We ran r2SCAN meta-GGA on polar orthorhombic (Pca21) ZrO2 with Ce on 12.5% of the cation sites ((001) film at -2% biaxial strain, one quasi-random Zr28Ce4O64 cell, single domain, axis 1 the long one and 3 along the polarization as counted from fluorite) (remark: not checked against measurements) and found that its piezoelectric constant e33 is -0.81 C/m2, its piezoelectric constant e31 is -0.70 C/m2, its piezoelectric constant e32 is -1.77 C/m2, its piezoelectric constant e15 is 0.01 C/m2 and its piezoelectric constant e24 is 0.85 C/m2.
We ran r2SCAN meta-GGA on AlN (wurtzite), Zn content 16.7% and Hf content 16.7% of cation sites ((0001) layer biaxially strained by +2%, one quasi-random Al32Zn8Hf8N48 structure, one polar domain) (remark: not checked against measurements) and found that its piezoelectric constant e33 is 2.63 C/m2, its piezoelectric constant e31 is -0.50 C/m2, its piezoelectric constant e15 is -0.15 C/m2 and its e31,f is -1.90 C/m2.
When AlN (wurtzite), Zn content 8.33% and Hf content 8.33% of cation sites ((0001) layer biaxially strained by -2%, one quasi-random Al40Zn4Hf4N48 structure, one polar domain) is calculated with DFT (PBEsol) (remark: not checked against measurements), the piezoelectric constant e33 is 1.48 C/m2, the piezoelectric constant e31 is -0.80 C/m2, the piezoelectric constant e15 is -0.48 C/m2 and the e31,f is -1.32 C/m2.
We ran r2SCAN+rVV10 on vacancy-compensated Ga-doped Pca2₁ ZrO2, Ga on 6.25% of cation sites and vacancies on 1.56% of O sites ((001) film, +1% biaxial strain, Zr30Ga2O63 SQS cell, single domain, axis 1 = long axis, axis 3 ∥ P (fluorite reference)) (remark: not checked against measurements) and found that its piezoelectric constant e33 is -1.57 C/m2, its piezoelectric constant e31 is -1.80 C/m2, its piezoelectric constant e32 is -1.95 C/m2, its piezoelectric constant e15 is -0.30 C/m2 and its piezoelectric constant e24 is 0.93 C/m2.
We ran DFT (PBEsol) on wurtzite ZnO with Na on 16.7% of the cation sites and Al on 16.7% of the cation sites (stress-free, one quasi-random Zn32Na8Al8O48 cell, single domain) (remark: not checked against measurements; the gap is narrow, which makes responses unsure) and found that its piezoelectric constant e33 is 1.09 C/m2, its piezoelectric constant e31 is -0.51 C/m2, its piezoelectric constant e15 is -0.42 C/m2 and its e31,f is -1.09 C/m2.
When vacancy-compensated Tm-doped Pca2₁ ZrO2, Tm on 12.5% of cation sites and vacancies on 3.12% of O sites (σ = 0, Zr28Tm4O62 SQS (one configuration), monodomain, direction 1 = longest axis, direction 3 = +P defined from the fluorite structure) is calculated with HSE06 hybrid DFT (remark: not checked against measurements; the polar phase is strongly distorted; functionals disagree widely), the piezoelectric constant e33 is 0.18 C/m2.
We ran r2SCAN+rVV10 on wurtzite ZnO with Be on 16.7% of the cation sites (stress-free, one quasi-random Zn40Be8O48 cell, single domain) (remark: not checked against measurements) and found that its piezoelectric constant e33 is 1.21 C/m2, its piezoelectric constant e31 is -0.62 C/m2, its piezoelectric constant e15 is -0.48 C/m2 and its e31,f is -1.20 C/m2.
We ran DFT (PBEsol) on oxygen-doped wurtzite Al0.67Sc0.33N (6.25% of the anion sites) with 2.08% compensating cation vacancies (zero external stress, random alloy modelled by one Al31Sc16N45O3 SQS, no domain walls) (remark: not checked against measurements) and found that its piezoelectric constant e33 is 2.51 C/m2, its piezoelectric constant e31 is -0.69 C/m2, its piezoelectric constant e15 is -0.25 C/m2 and its e31,f is -2.39 C/m2.
When o-HfO2 (Pca21) with 6.25 cation % Al filled layer by layer into adjacent cation planes stacked along [001] and compensating vacancies at 1.56% of the O positions (σ = 0, Hf30Al2O63 simulation cell, monodomain, direction 1 = longest axis, direction 3 = +P defined from the fluorite structure) is calculated with r2SCAN meta-GGA (remark: not checked against measurements), the piezoelectric constant e33 is -1.56 C/m2, the piezoelectric constant e31 is -2.56 C/m2, the piezoelectric constant e32 is -1.46 C/m2, the piezoelectric constant e15 is -0.49 C/m2 and the piezoelectric constant e24 is 0.50 C/m2.
When GaN (wurtzite), Ca content 8.33% and Hf content 8.33% of cation sites (zero external stress, random alloy modelled by one Ga40Ca4Hf4N48 SQS, no domain walls) is calculated with r2SCAN meta-GGA (remark: not checked against measurements), the piezoelectric constant e33 is 1.06 C/m2, the piezoelectric constant e31 is -0.43 C/m2, the piezoelectric constant e15 is -0.29 C/m2 and the e31,f is -0.81 C/m2.
We ran r2SCAN+rVV10 on wurtzite AlN with Ca on 8.33% of the cation sites and Hf on 8.33% of the cation sites ((0001) film at -1% biaxial strain, one quasi-random Al40Ca4Hf4N48 cell, single domain) (remark: not checked against measurements) and found that its piezoelectric constant e33 is 1.49 C/m2, its piezoelectric constant e31 is -0.69 C/m2, its piezoelectric constant e15 is -0.42 C/m2 and its e31,f is -1.26 C/m2.
We ran DFT-LDA on lanthanum-doped wurtzite AlN, 16.7% of cation sites, column-ordered along the c direction (no external stress, supercell composition Al40La8N48, one polar domain) (remark: not checked against measurements) and found that its piezoelectric constant e33 is 1.05 C/m2, its piezoelectric constant e31 is -0.56 C/m2, its piezoelectric constant e15 is -0.60 C/m2 and its e31,f is -0.85 C/m2.
We ran HSE06 hybrid DFT on vacancy-compensated In-doped Pca2₁ HfO2, In on 12.5% of cation sites and vacancies on 3.12% of O sites (σ = 0, Hf28In4O62 SQS (one configuration), monodomain, direction 1 = longest axis, direction 3 = +P defined from the fluorite structure) (remark: not checked against measurements) and found that its piezoelectric constant e33 is -1.15 C/m2, its piezoelectric constant e31 is -1.70 C/m2, its piezoelectric constant e32 is -1.14 C/m2, its piezoelectric constant e15 is -0.21 C/m2 and its piezoelectric constant e24 is 0.51 C/m2.
We ran DFT (PBEsol) on AlN (wurtzite), Zn content 8.33% and Ti content 8.33% of cation sites (zero external stress, random alloy modelled by one Al40Zn4Ti4N48 SQS, no domain walls) (remark: not checked against measurements) and found that its piezoelectric constant e33 is 1.83 C/m2, its piezoelectric constant e31 is -0.63 C/m2, its piezoelectric constant e15 is -0.29 C/m2 and its e31,f is -1.32 C/m2.
We ran r2SCAN meta-GGA on GaN (wurtzite), Li content 2.08% and Zr content 4.17% of cation sites (zero external stress, random alloy modelled by one Ga45Zr2LiN48 SQS, no domain walls) (remark: not checked against measurements) and found that its piezoelectric constant e33 is 0.89 C/m2, its piezoelectric constant e31 is -0.43 C/m2, its piezoelectric constant e15 is -0.28 C/m2 and its e31,f is -0.68 C/m2.
We ran DFT (PBEsol) on polar orthorhombic (Pca21) HfO2 with La on 12.5% of the cation sites and compensating vacancies on 3.12% of the O sites ((111) film at 0% biaxial strain, one quasi-random Hf28La4O62 cell, single domain, axis 1 the long one and 3 along the polarization as counted from fluorite) (remark: not checked against measurements) and found that its piezoelectric constant e33 is -0.27 C/m2, its piezoelectric constant e31 is -0.83 C/m2, its piezoelectric constant e32 is -1.00 C/m2, its piezoelectric constant e15 is 0.00 C/m2 and its piezoelectric constant e24 is 0.64 C/m2.
We ran r2SCAN+rVV10 on HfO2 in the polar orthorhombic Pca2_1 structure with Mo replacing 6.25% of the cations and 3.12% of the cation sites left empty for charge compensation (σ = 0, Hf29Mo2O64 SQS (one configuration), monodomain, direction 1 = longest axis, direction 3 = +P defined from the fluorite structure) (remark: not checked against measurements) and found that its piezoelectric constant e33 is -1.65 C/m2, its piezoelectric constant e31 is -2.44 C/m2, its piezoelectric constant e32 is -1.75 C/m2, its piezoelectric constant e15 is -0.33 C/m2 and its piezoelectric constant e24 is 0.53 C/m2.
We ran DFT (PBEsol) on vacancy-compensated Y-doped Pca2₁ Hf0.5Zr0.5O2, Y on 6.25% of cation sites and vacancies on 1.56% of O sites ((111) film, +1% biaxial strain, Hf15Zr15Y2O63 SQS cell, single domain, axis 1 = long axis, axis 3 ∥ P (fluorite reference)) (remark: not checked against measurements) and found that its piezoelectric constant e33 is -1.16 C/m2, its piezoelectric constant e31 is -1.50 C/m2, its piezoelectric constant e32 is -1.51 C/m2, its piezoelectric constant e15 is -0.23 C/m2 and its piezoelectric constant e24 is 0.71 C/m2.
We ran r2SCAN+rVV10 on wurtzite AlN with In on 4.17% of the cation sites and Lu on 4.17% of the cation sites (stress-free, one quasi-random Al44In2Lu2N48 cell, single domain) (remark: not checked against measurements) and found that its piezoelectric constant e33 is 1.56 C/m2, its piezoelectric constant e31 is -0.62 C/m2, its piezoelectric constant e15 is -0.32 C/m2 and its e31,f is -1.12 C/m2.
When wurtzite Al0.75Sc0.25N alloyed with Mg at 2.08% of the metal sites and O at 2.08% of the non-metal sites (zero external stress, random alloy modelled by one Al35Sc12MgN47O SQS, no domain walls) is calculated with r2SCAN meta-GGA (remark: not checked against measurements), the piezoelectric constant e33 is 2.22 C/m2, the piezoelectric constant e31 is -0.71 C/m2, the piezoelectric constant e15 is -0.27 C/m2 and the e31,f is -1.87 C/m2.
When wurtzite-type ZnO with cadmium substituted on 25% of the cation sites (zero external stress, random alloy modelled by one Zn36Cd12O48 SQS, no domain walls) is calculated with r2SCAN meta-GGA (remark: not checked against measurements), the piezoelectric constant e33 is 1.39 C/m2, the piezoelectric constant e31 is -0.65 C/m2, the piezoelectric constant e15 is -0.51 C/m2 and the e31,f is -1.46 C/m2.
When AlN (wurtzite), Ca content 16.7% and Ti content 16.7% of cation sites ((0001) layer biaxially strained by +1%, one quasi-random Al32Ca8Ti8N48 structure, one polar domain) is calculated with r2SCAN+rVV10 (remark: not checked against measurements), the piezoelectric constant e33 is 1.70 C/m2, the piezoelectric constant e31 is -0.51 C/m2, the piezoelectric constant e15 is -0.23 C/m2 and the e31,f is -1.35 C/m2.
We ran DFT-LDA on vacancy-compensated La-doped Pca2₁ HfO2, La on 6.25% of cation sites and vacancies on 1.56% of O sites ((001) film, -2% biaxial strain, Hf30La2O63 SQS cell, single domain, axis 1 = long axis, axis 3 ∥ P (fluorite reference)) (remark: not checked against measurements) and found that its piezoelectric constant e33 is -1.08 C/m2, its piezoelectric constant e31 is -0.76 C/m2, its piezoelectric constant e32 is -1.49 C/m2, its piezoelectric constant e15 is 0.01 C/m2 and its piezoelectric constant e24 is 0.80 C/m2.
When ZnO (wurtzite), Na content 4.17% and Ga content 4.17% of cation sites (zero external stress, random alloy modelled by one Zn44Na2Ga2O48 SQS, no domain walls) is calculated with r2SCAN+rVV10 (remark: not checked against measurements), the piezoelectric constant e33 is 1.31 C/m2, the piezoelectric constant e31 is -0.64 C/m2, the piezoelectric constant e15 is -0.51 C/m2 and the e31,f is -1.34 C/m2.